Simulation summary

We ran MS1 on La4PdPSe2 (P2/m) and found that its energy of formation is -1.62 eV/atom.
We ran HISS on hexagonal cobalt metal(0001) surface (P6/mmm, No. 191) (3.2 Å film) (remark: doubtful: the cells may be in different spin or electronic states, so their differences needn't come from the stated change) and found that its net moment is 1.95 μB/atom.
When orthorhombic LaIrAl (Pnma, No. 62) is calculated with PBEsol, the density of states within about 0.4 eV of the Fermi level is 0.586 states/eV per atom, the shear modulus (Hill average) is 30.76 GPa, the Young's modulus (Hill average) is 84.43 GPa, the Poisson's ratio (Hill average) is 0.372, the longitudinal speed of sound in a polycrystal is 3.944 km/s and the transverse speed of sound in a polycrystal is 1.779 km/s.
When a neutral N vacancy (site 5 of 5) in triclinic Zr₅V₂C₂N₅ (P1, No. 1) (28-atom cell) is calculated with HSE06 (remark: doubtful: the cells may differ in a second way, such as a distortion that only some of them made, so their differences needn't come from the stated change), the density of states within about 0.4 eV of the Fermi level is 0.265 states/eV per atom.
We ran PET-MAD-S 1.6 (machine-learned potential) on hexagonal Mo₃InS₃(0001) surface (P6₃/m, No. 176) (4.4 Å film) and found that its surface energy is 0.97 J/m2.
When a Mo atom occupying a Nb lattice site (6-fold site) in tetragonal CsSr₂Nb₃O₁₀ (P4/mmm, No. 123) (1 in 6) is calculated with RS-DDH (remark: doubtful), the net spin moment of the cell is 0.500 μB and the largest spin moment on one atom is 0.451 μB.
When a neutral Sn vacancy in rhombohedral HfSnS₂ (R-3m, No. 166) (36-atom cell, from the pure elements) is calculated with HSE06 (remark: doubtful: it includes the strain energy of another functional's geometry), the defect formation energy is -0.21 eV.
When a neutral Sn-on-Sr antisite (7-fold site) in orthorhombic Sr₂SnS₃Se (Ama2, No. 40) (28-atom cell, from the pure elements) is calculated with PBEsol, the defect formation energy is 3.66 eV.
We ran r2SCAN+D3(BJ) on a neutral Ag-on-In antisite (site 1 of 2) in orthorhombic Ag₁₂In₃Sn (Fmmm, No. 69) (32-atom cell) and found that its density of states within about 0.4 eV of the Fermi level is 0.300 states/eV per atom.
When the (11-20) surface of Cd3ZnS2Te2 (P3m1) (8.5 Å film) is calculated with PBEsol+D3(BJ) (remark: doubtful: it includes the strain energy of another functional's geometry), the surface energy is 0.53 J/m2.
We ran PBEsol on the neutral C self-interstitial in tetragonal KBC₄N₄ (I4₁/a, No. 88) (40-atom cell) and found that its theoretical widest gap near the Fermi level is 2.467 eV and its theoretical gap between filled and empty levels is 2.467 eV.
When hexagonal Ti₆InSb₂(10-10) surface (P-62m, No. 189) (6.3 Å film) is calculated with r2SCAN, the density of states within about 0.2 eV of the Fermi level is 1.734 states/eV per atom.
When monoclinic BaCuSn(110) surface (C2/m, No. 12) (8.3 Å film) is calculated with PBEsol, the surface energy is 0.81 J/m2.
When a neutral Al vacancy in B2 YAl (32-atom cell) is calculated with r2SCAN, the density of states within about 0.4 eV of the Fermi level is 0.435 states/eV per atom.
We ran PBEsol on a Ca atom occupying a Mg lattice site (site 2 of 2) in orthorhombic Mg₃Zn₄O₇ (Imm2, No. 44) (1 in 6) and found that its substitution energy is -0.18 eV.
In experiments on IrO2 (P42/mnm), the formation enthalpy is -241.5 kJ/mol, or -0.8343 eV/atom (298 K). We ran MACE-MPA-0 (machine-learned potential) on pyrite-type iridium dioxide and found that its energy of formation is -0.85 eV/atom.